First-principles data

transition-state theory on optB88-vdW//r2SCAN+rVV10 (no better than guessing on published processes) predicts that the initial uptake of MoF6 with no inhibitor on Si0.5Ge0.5(100), with OH on each dimer's Si and H on its Ge, on alternate sides of the row versus amorphous Si3N4 with 4.3 NH2 and 4.3 NH per nm² (precursor at 10 Pa) (remark: r2SCAN+rVV10 missed its lab check on sticking probabilities; first steps on ideal surfaces, not a film's selectivity; one patch of a glass that a learned potential made; the limits are for a further step that takes 1 s or no time; the slab has a lower form; this approach missed its lab check on selectivity) has a lower limit of log10 of the uptake rate on hydroxylated SiGe over that on Si3N4 (550 °C) of -0.1 and a upper limit of log10 of the uptake rate on hydroxylated SiGe over that on Si3N4 (550 °C) of 0.9.